crystal, case, method, remark, result
aqueous cleavage of the Al-N bond of AlF2(H2O)-NHAl(OH)2(H2O) (a cluster model of AlN) by H2O2 (keeping its O-O bond), "3 further explicit waters, etchant at 1 mol/L, a path on which the metal first binds the new group", ωB97M-V/C-PCM//B3LYP-D4, "this method missed its lab check; the change with temperature is unreliable; the metal has fewer neighbors than in many solids, so may react far more easily than its film; the metal may hold too few waters; ωB97M-V's barriers on metals are below measured ones; forms with a further bridge, which can be much lower, were left out", per-bond log10 TST rate (rate in s⁻¹) for 1 M etchant at T = 80 °C 3.7
"In(OH)2(H2O)–AsH2 + H2O (aqueous In–As cleavage, InAs cluster model)", "2 further explicit waters, in pure water, hydrolysis", LC-ωPBE-D3(BJ)/SMD//B3LYP-D4, "this method missed its lab check; the change with temperature is unreliable; the metal has fewer neighbors than in many solids, so may react far more easily than its film; the metal may hold too few waters; ωB97M-V's barriers on metals are below measured ones", log10(k_Eyring/s⁻¹) per bond at 80 °C in pure water -1.4; log10(k_Eyring/s⁻¹) per bond at 160 °C in pure water -0.6
Si cluster model Si(OH)3-SiH2F undergoing Si-Si oxidation by aqueous peroxyacetic acid, "3 further explicit waters, etchant at 1 mol/L, multistep oxidation", LC-ωPBE-D3(BJ)/SMD//B3LYP-D4, this method missed its lab check; the change with temperature is unreliable; a lower path may exist, per-bond log10 TST rate (rate in s⁻¹) for 1 M etchant at T = 80 °C 0.5
"aqueous reaction Si(CH3)(OH)2-CH3 + H2O (Si–C cleavage, low-k organosilicate cluster model)", "3 further explicit waters, in pure water, dissociative path", r2SCAN-D4/SMD//B3LYP-D4, this method missed its lab check; the change with temperature is unreliable, log10(k_Eyring/s⁻¹) per bond at 80 °C in pure water -14.5; log10(k_Eyring/s⁻¹) per bond at 160 °C in pure water -11.0
the aqueous cleavage of the Si-O bond of SiH(CH3)2-OSiH3 (a cluster model of a silylated oxide or low-k film) by water (helped by H3PO4), "3 further explicit waters, etchant at 1 mol/L, associative path", r2SCAN-D4/SMD//B3LYP-D4, this method missed its lab check; the change with temperature is unreliable, per-bond log10 TST rate (rate in s⁻¹) for 1 M etchant at T = 80 °C -2.4; per-bond log10 TST rate (rate in s⁻¹) for 1 M etchant at T = 160 °C -1.4
HF-induced Si–Si bond scission in the silicon model cluster SiH(SiH3)2–SiH3 in the aqueous phase, "4 further explicit waters, etchant at 1 mol/L, associative path", LC-ωPBE-D3(BJ)/SMD//B3LYP-D4, this method missed its lab check; the change with temperature is unreliable, per-bond log10 TST rate (rate in s⁻¹) for 1 M etchant at T = 80 °C -8.4
aqueous cleavage of the B-O bond of BF2-OSi(OH)3 (a cluster model of borosilicate glass) by OH⁻ with N(CH3)4⁺, "3 further explicit waters, etchant at 1 mol/L, its parts already together, associative path", ωB97M-V/C-PCM//B3LYP-D4, this method missed its lab check; the change with temperature is unreliable, "log₁₀(k_TST/s⁻¹) per bond (80 °C, [preassociated etchant] = 1 M) -5.7"
"F⁻-mediated aqueous cleavage, with NH4⁺, of the Si-Si bond of SiH2-Si on a cage edge, in a ten-atom silicon cluster model capped with H mimicking a (100) face", "3 further explicit waters, etchant at 1 mol/L, its parts already together, associative path", LC-ωPBE-D3(BJ)/SMD//B3LYP-D4, this method missed its lab check; the change with temperature is unreliable, "log₁₀(k_TST/s⁻¹) per bond (80 °C, [preassociated etchant] = 1 M) -6.3"